Calculated properties

HISS+SOC run on monoclinic Cu1 Ga1 Hg2 S1 Se3 (#8) finished: theoretical band gap = 1.07 eV
DFT (r2SCAN) run on rhombohedral Hf1 S2 Se2 W1 (#160) finished: theoretical band gap = 0.00 eV
hybrid DFT (HSE06) run on cubic Be1 Te4 Zn3 (#215), +3% biaxial strain in the (001) plane, other dimensions held finished: theoretical band gap = 2.31 eV
HSE03 run on rhombohedral C3 Nb3 Zr1 (#160), at 4.5 GPa finished: theoretical band gap = 0.00 eV
AM05 run on rhombohedral C2 K2 Mg1 O6 (#166) finished: theoretical band gap = 4.05 eV
DD-RSH-CAM run on monoclinic K1 Rb1 S4 Sb2 (#5), +0.8% biaxial strain in the (001) plane finished: theoretical band gap = 3.10 eV
DFT (LDA) run on hexagonal Mo1 N1 (#194), +0.75% uniaxial strain along [0001] finished: theoretical band gap = 0.00 eV; vs expt.: unstrained Mo1 N1 (hexagonal, ordered, P63mc): band gap = 0 eV (a metal, no gap)
vdW-DF-cx run on tetragonal Mo1 V2 (#139) finished: theoretical band gap = 0.00 eV